Calculated properties

## a-InGaZnO4 at a low density of 5.53 g/cm³, O atom (bonded to 2 In and 1 Ga; 2.64 Å from the defect) at interstitial H (charge -1; as H on metal; nearest metals Zn at 1.7 Å, In at 1.9 Å, Zn at 2.9 Å, In at 2.9 Å and In at 3.4 Å)
r2SCAN results
remark: such values missed their lab check; a learned potential made the glass; usually not the lowest form at this charge
quadrupole coupling C_Q of ¹⁷O: 5.60 MHz
field-gradient asymmetry η: 0.12